DFT results

Q: What does GGA-PBEsol give for the (100) surface of YMnSi (space group P4/nmm) (7.7 Å film)?
A: The average nearest-neighbor distance is 2.484 angstrom, the height difference between the highest and lowest nuclei in the film is 5.890 angstrom and the shortest nearest-neighbor distance is 2.307 angstrom.